First-principles data

CaMgGe (calcium magnesium germanide) in P-62m, No. 189, hole transport by r²SCAN+SOC (remark: The undoped crystal's own electrons and holes change the coefficient by 10 μV/K or more up to 10¹⁸ per cm³ at 300 K, up to 10¹⁹ at 600 K and up to 10²⁰ at 900 K, and the second set's often at heavier doping and lower temperature too. Those values, of which some even have their sign reversed, hang on the gap, and on giving electrons and holes the same relaxation time. r2SCAN usually makes a gap too narrow. HSE06 gives these bands a gap of 0.24 eV) → thermoelectric power (TEP) at 300 K with doping of 1e+18 per cubic centimetre 147 μV/K, thermoelectric power (TEP) at 300 K with doping of 1e+19 per cubic centimetre 168 μV/K, thermoelectric power (TEP) at 300 K with doping of 1e+20 per cubic centimetre 64 μV/K, thermoelectric power (TEP) at 300 K with doping of 1e+21 per cubic centimetre 33 μV/K
Sm2SCl4 in C2/c, No. 15, at a temperature of 300 K by DFT (r2SCAN) → lattice contribution to the thermal conductivity 1.2 W/m·K, κL (isotopically pure) 1.2 W/m·K, lattice thermal conductivity κL for 100 nm grains 0.93 W/m·K, lattice thermal diffusivity αL 0.73 mm²/s, isochoric heat capacity Cv 1.60 MJ/(m³ K), anharmonic phonon linewidth as a percentage of phonon frequency (weighted by heat capacity) 3.7
barium metavanadate in P21/c, No. 14 by hybrid DFT (HSE06) → high-frequency dielectric constant ε∞ 4.55, n 2.13, double refraction 0.330, electronic zero-frequency reflectivity R(0) 0.131, electronic contribution to the polarizability 15.5 Å³ per formula unit
ZnVO3F in P21/m, holes by r²SCAN+SOC → thermoelectric power (TEP) at 900 K with doping of 1e+18 per cubic centimetre 889 μV/K, thermoelectric power (TEP) at 900 K with doping of 1e+19 per cubic centimetre 691 μV/K, thermoelectric power (TEP) at 900 K with doping of 1e+20 per cubic centimetre 493 μV/K, thermoelectric power (TEP) at 900 K with doping of 1e+21 per cubic centimetre 294 μV/K
ordered Mg0.5Cd0.5Te in Amm2, No. 38 by r²SCAN+rVV10 and r²SCAN → elastic tensor component C11 55.2 GPa, elastic tensor component C12 13.0 GPa, elastic tensor component C13 21.9 GPa, elastic tensor component C22 34.6 GPa, elastic tensor component C23 16.5 GPa, elastic tensor component C33 27.3 GPa
chalcopyrite zinc silicon diphosphide by DFT (r2SCAN) → heat capacity per unit mass at constant volume and 298 K 0.535 J/(g K)
CrTa3(PO4)6 in R3, No. 146 by r²SCAN+U and HSE06 (remark: signs depend on the cell's orientation) → piezoelectric constant e11 0.01 C/m2, piezoelectric constant e14 0.05 C/m2, piezoelectric constant e15 0.10 C/m2, piezoelectric constant e22 0.07 C/m2, piezoelectric constant e31 0.05 C/m2, piezoelectric constant e33 -0.02 C/m2
intermetallic SrZnSn in P63/mmc, No. 194, hole transport by HSE06+SOC → thermoelectric power (TEP) at 600 K with doping of 1e+18 per cubic centimetre -26 μV/K, thermoelectric power (TEP) at 600 K with doping of 1e+19 per cubic centimetre -22 μV/K, thermoelectric power (TEP) at 600 K with doping of 1e+20 per cubic centimetre 13 μV/K